At the r2SCAN+rVV10 level, TlNiS in #14 shows a centroid of the occupied S 3p PDOS (E<sub>F</sub> = 0) of -4.40 eV.

At the r²SCAN level, Ti<sub>12</sub>Zn<sub>3</sub>Ga in #123 shows a V<sub>zz</sub>(Ga) of -0.54 ×10²¹ V/m², an EFG asymmetry parameter η at the Ga site of 0.00, an absolute value of the nuclear quadrupole coupling constant of gallium of 2.25 MHz and a highest Ga NQR frequency of 1.12 MHz.

According to r²SCAN, Ti<sub>2</sub>Ni<sub>12</sub>P<sub>7</sub> in #174 has a Ti 3d PDOS per atom integrated over occupied states of 3.0, a centroid of the occupied Ti 3d PDOS (E<sub>F</sub> = 0) of -2.21 eV, a Ni 3d PDOS per atom integrated over occupied states of 8.8, a centroid of the occupied Ni 3d PDOS (E<sub>F</sub> = 0) of -2.66 eV, a P 3p PDOS per atom integrated over occupied states of 3.9 and a centroid of the occupied P 3p PDOS (E<sub>F</sub> = 0) of -5.77 eV.

At the r²SCAN level, Sr2Au6ZnAl in C2/m shows a density of electronic states at ε<sub>F</sub> of 0.36 per eV per atom.